DFT results

PBE+D3(BJ) run on Hf2S3Se [P3m1], neutral point defect V_{Se}, 24-atom simulation cell (remark: doubtful: the moment doesn't fit the electron count, so bands are partly filled on this k-mesh) finished: net spin moment of the cell = 0.672 μB, largest spin moment on one atom = 0.048 μB